We ran AM05 on a 2D sheet of MoO6Re (remark: doubtful) and found that its density of states within about 0.4 eV of the Fermi level is 0.212 states/eV per atom. When Ga2Al2N3As (Pm) is calculated with PBE, the density of states within about 0.4 eV of the Fermi level is 0.061 states/eV per atom. We ran PBEsol on a neutral vacancy on the zirconium sublattice (VZr) (site 2 of 2) in rhombohedral C4TaZr3 (R-3m, no. 166) (32-atom simulation cell) and found that its density of states within about 0.4 eV of the Fermi level is 0.287 states/eV per atom. We ran r2SCAN on a neutral vacancy on the germanium sublattice (VGe) (4-fold site) in trigonal C3Ge2Si4Sn (P3m1, no. 156) (30-atom simulation cell) and found that its density of states within about 0.4 eV of the Fermi level is 0.142 states/eV per atom.